{"compound": "Hf3AlN", "space_group": "Cmcm", "method": "MS-PBEl", "average volume per atom [A^3/atom]": 17}
{"compound": "tetragonal Nb4Mn5Al", "space_group": "P4/mmm", "method": "PBEsol", "average volume per atom [A^3/atom]": 14}
{"compound": "orthorhombic Sr2IrPtSn4", "space_group": "Amm2", "method": "SevenNet-l3i5 (machine-learned potential)", "average volume per atom [A^3/atom]": 25}
{"compound": "hexagonal Zr2VC", "space_group": "P63/mmc", "method": "PBEsol", "average volume per atom [A^3/atom]": 16}